Simulation summary

orthorhombic ordered Co$_{2}$Ge$_{0.5}$Si$_{0.5}$ (space group Pbam) was studied in DFT-PBEsol, where its calculated electronic band gap equals 0.0 eV.
Within DD-r²SCANH, ScF3 (space group P-3m1) is found to have a calculated electronic band gap of 11.1 eV.
Within DFT-r2SCAN, ScGaHfO5 (space group Cc) is found to have a calculated electronic band gap of 4.4 eV.
Within r²SCAN+rVV10, monoclinic Sc$_{3}$InSe$_{4}$ (scandium indium selenide) (space group C2/m) (without spin polarization) is found to have a calculated electronic band gap of 0.0 eV.
Within DFT-HSE06, monoclinic K$_{2}$Ag$_{4}$Te$_{2}$Se (space group C2/m) is found to have a calculated electronic band gap of 0.6 eV.
Within r²SCAN+rVV10, ScMnInBi3 (space group R3m) is found to have a calculated electronic band gap of 0.0 eV.
Within DFT-HSE06, monoclinic zirconium dioxide (space group C2/m) is found to have a calculated electronic band gap of 6.0 eV. Experimentally, ZrO2 (phase not stated) has a band gap of 5.8 eV (indirect).
Within DFT-HSE06, monoclinic MgV$_{3}$O$_{9}$ (magnesium vanadium oxide) (space group C2/c) is found to have a calculated electronic band gap of 1.1 eV.